First-principles data

| compound | space group | system | functional | remark | result | experiment |
|---|---|---|---|---|---|---|
| trigonal barium metatantalate (BaTa$_{2}$O$_{6}$) | P$\bar{3}$1m | - | an optimally tuned hybrid with spin-orbit coupling | - | computed band gap 6.81 eV | BaTa2O6 (orthorhombic): band gap = 4.1 eV |
| Sr2Ta2O7 | Cmcm | - | r2SCAN | - | bulk modulus 141 GPa | - |
| orthorhombic Y$_{3}$As$_{2}$Se | Immm | - | anisotropic Eliashberg theory in r2SCAN | - | superconducting temperature by anisotropic Eliashberg theory in r2SCAN 0.0 K | - |
| NiNb2O4(SeO3)2 | P-1 | - | r2SCAN+U | - | energy of formation -1.90 eV/atom | - |
| B2 LiAg(1 1 1) | - | - | r2SCAN | - | work function 3.40 eV | - |
| Si7C | P-43m | - | HSE06 | - | electronic permittivity 11.74; lowest optical vibration at Γ 175 cm⁻¹; highest vibration at Γ, with the longitudinal shift 635 cm⁻¹ | - |
| monoclinic Cu$_{2}$HgSnTeSe$_{3}$ | Cm | - | r2SCAN+rVV10 | only rough, in a semimetal | ratio of the second-greatest to the greatest of the three principal plasma energies 0.88 | - |
| Sc3Ir | Pnma | - | r2SCAN, Reuss's bound at 300 K | - | Reuss bulk modulus at 300 K by r2SCAN 79.7 GPa | - |
| ZnCrF6 | R-3 | - | r2SCAN+U | - | net moment 0.25 μB/atom | - |
| Ti5TaN6 | C2/m | - | r2SCAN | - | bulk modulus 303 GPa | - |
| PdTl2 | I4/mcm | (101) surface | r2SCAN | - | surface energy 0.53 J/m2 | - |
| rhombohedral La$_{3}$O$_{3}$Se | R$\bar{3}$ | - | Meep, on r2SCAN+rVV10 with the gap of HSE06 | - | wire-grid extinction ratio at 193 nm 40.3 dB; wire-grid transmittance at 193 nm 26 % | - |
| orthorhombic Ca$_{2}$FeO$_{4}$ | Cmce | - | r2SCAN | - | shear modulus 71 GPa; Young's modulus 181 GPa | - |
| Ti3GeO8 | Amm2 | - | r2SCAN, for one domain at 0 K | - | size of the longitudinal piezoelectric coefficient d along c 16.4 pC/N | - |
| orthorhombic Cd$_{3}$AsCl$_{3}$ | Pnma | - | r2SCAN+rVV10 | - | net moment 0.00 μB/atom | - |
| orthorhombic Mg$_{2}$Ni$_{2}$Sn | Immm | - | r2SCAN+rVV10 | - | density 5.77 g/cm³; energy above competing phases 59 meV/atom; cohesive energy 3.56 eV/atom; states at Fermi level 0.42 per eV per atom | - |